We ran HSE06+BSE on monoclinic ordered Mg0.75Zn0.25O in C2/m, #12 and found that its RI at 589 nm (incl. excitons) is 1.908.

When rhombohedral Ca2Ga4SO7 in R3m, #160 is calculated with G0W0+BSE, the RI at 589 nm (incl. excitons) is 2.107.

We ran G0W0+BSE on AuAlS2 in R-3m and found that its RI at 589 nm (incl. excitons) is 2.995.

When monoclinic ZnCdH2O2F2 in Pm, #6 is calculated with HSE06+BSE, the RI at 589 nm (incl. excitons) is 1.753.